| formula | symmetry | functional | valence-band separation E_v1 − E_v2 [eV] |
|---|---|---|---|
| CePa2O7 | R-3m | DFT-r2SCAN | 0.32 |
| GaBaKF6 | P312, #149 | DFT-r2SCAN | 0.00 |
| Cs2MoSe4 | Pnma | r2SCAN+rVV10 | 0.00 |
| C15H8N2OS | P21 | r2SCAN+rVV10 | 0.10 |